OH-terminated α-cristobalite SiO2(101) bearing 4.9 single Si–OH groups per square nanometer, C atom (in C12H21O5Ti; bonded to 3 H and C; C-C 1.49 Å) of the adsorbed product of the step O-Ti(C5Me5)(OMe)2* + O3 → O-Ti(OMe)2(C5Me5O3)* (earlier: Ti(C5Me5)(OMe)3 binds at O-H and loses OMe as MeOH), adsorbed at a surface density of 0.61 × 10¹⁴ per cm² by HSE06 ΔSCF on r2SCAN+rVV10 geometries (remark: its lab check passed, but had no case like this; the product may have lower forms) -> BE(C 1s) relative to E_vac of the surface prior to adsorption (single-line experimental calibration) 291.19 eV
bare amorphous Al2O3, C atom (in C3H9Si; bonded to 3 H and Si; one of 3 alike) of reacted SiMe3Cl (split into C3H9Si (on O) and Cl (on Al)), coverage 0.90 per nm² by PBEsol ΔSCF on r2SCAN+rVV10 geometries (remark: its lab check passed, but had no case like this; one small patch, and a learned potential made the glass; other products may be lower) -> BE(C 1s) relative to E_vac of the surface prior to adsorption (single-line experimental calibration) 289.64 eV
Ge(100)-(2×1), with one OH and one H on each dimer, and every OH on the same side of the row, C atom (in C4H10AlO; bonded to H, O and 2 C) of the adsorbed product of the step O-H* + AlMe2(OiPr) → O-AlMe(OiPr)* + CH4, coverage 0.78 per nm² by r2SCAN ΔSCF on r2SCAN+rVV10 geometries (remark: its lab check passed, but had no case like this; the product may have lower forms) -> BE(C 1s) relative to E_vac of the surface prior to adsorption (single-line experimental calibration) 290.61 eV
fluorinated (-111) face of monoclinic-phase HfO2 carrying 18.3 fluorine atoms per square nanometer, C atom (bonded to O and Co; C-O 1.17 Å, C-Co 1.72 Å) of intact adsorbed dicobalt hexacarbonyl tert-butylacetylene, adsorbed at a surface density of 0.76 × 10¹⁴ per cm² by HSE06 ΔSCF on r2SCAN+rVV10 geometries (remark: its lab check passed, but had no case like this; the surface is metastable, as it has a lower form; a bond of the surface opens; less sure, as electrons probably drifted into a level that the hole pulls down) -> BE(C 1s) relative to E_vac of the surface prior to adsorption (single-line experimental calibration) 293.56 eV
bare Ir(111), C atom (in C8H24N4Ta; bonded to 3 H and N; one of 8 alike) of the adsorbed product of the step Ta(NMe2)5 → Ta(NMe2)4* + NMe2*, coverage 0.98 per nm² by r2SCAN ΔSCF on r2SCAN+rVV10 geometries (remark: its lab check passed, but had no case like this; the product may have lower forms) -> C 1s core-level binding energy (CLBE, Fermi-level reference, aligned to one measured peak) 284.90 eV
hydroxylated wz-ZnO(0001) (5.6 μ-OH nm⁻²), C atom (bonded to 2 H and C, and to Zn of the surface) of intact adsorbed C2H4, adsorbed at a surface density of 0.92 × 10¹⁴ per cm² by PBEsol ΔSCF on r2SCAN+rVV10 geometries (remark: the slab has an unscreened polarization field; the slab's own field lowers the top's lines by roughly 0.2 eV against the substrate's; a bond of the surface opens) -> BE(C 1s) relative to E_vac of the surface prior to adsorption (single-line experimental calibration) 286.76 eV
bare monoclinic ZrO2(-111), C atom (bonded to 2 H, N and C, and to Zr of the surface) of intact adsorbed Zr(NEtMe)4, coverage 0.75 per nm² by PBEsol ΔSCF on r2SCAN+rVV10 geometries (remark: its lab check passed, but had no case like this) -> BE(C 1s) relative to E_vac of the surface prior to adsorption (single-line experimental calibration) 290.69 eV